Y6AlGaN2 in Fm-3m
functional: DFT-PBEsol
density of states within about 0.4 eV of the Fermi level: 0.374 states/eV per atom

CaNi$_{4}$S$_{8}$ in No. 166
functional: DFT (LDA)
density of states within about 0.4 eV of the Fermi level: 0.710 states/eV per atom

Ta2AgF12 in P-1
functional: r2SCAN+D3(BJ)
density of states within about 0.4 eV of the Fermi level: 0.195 states/eV per atom

Au$_{2}$InBS$_{4}$ in No. 82
functional: DFT-PBEsol
density of states within about 0.4 eV of the Fermi level: 0.130 states/eV per atom
highest zone-centre vibration of the computed cell: 589.4 cm⁻¹

L10 PdZn
functional: vdW-DF-C09
density of states within about 0.4 eV of the Fermi level: 0.320 states/eV per atom

Rh$_{5}$Co in No. 123, under an applied pressure of 6 GPa
functional: DFT (LDA)
density of states within about 0.4 eV of the Fermi level: 1.387 states/eV per atom
largest spin moment on one atom: 1.169 μB

Ti$_{8}$Mo$_{2}$CuNi in No. 139
functional: DFT (LDA)
density of states within about 0.4 eV of the Fermi level: 1.447 states/eV per atom

NbTa$_{2}$Ru$_{3}$ in No. 65
functional: r2SCAN+rVV10
density of states within about 0.4 eV of the Fermi level: 0.849 states/eV per atom

GaSnSe in C2/m
functional: optB86b-vdW
density of states within about 0.4 eV of the Fermi level: 0.283 states/eV per atom

Nb4VCrC2N4 in Cm, +3% biaxial strain in the (100) plane, other dimensions held
functional: DFT-PBEsol
density of states within about 0.4 eV of the Fermi level: 0.426 states/eV per atom
energy relative to the unstrained cell: 43.14 meV/atom
mean in-plane stress, positive in tension: 21.47 GPa

Pb3Sn2HgTe6 in C2/m
functional: vdW-DF-cx
density of states within about 0.4 eV of the Fermi level: 0.277 states/eV per atom

Nb$_{4}$W in No. 2
functional: rMS-RPBEl
density of states within about 0.4 eV of the Fermi level: 1.115 states/eV per atom